First-principles data

1. Pd3Cu2In [Cmmm]: SevenNet-l3i5 (machine-learned potential) (remark: doubtful: it relaxed to a cell whose proportions differ from the given one's by over 8%) average volume per atom 15.0 A^3/atom
2. Ba5Bi2O2 [C2/m]: PBEsol+D3 average volume per atom 32.9 A^3/atom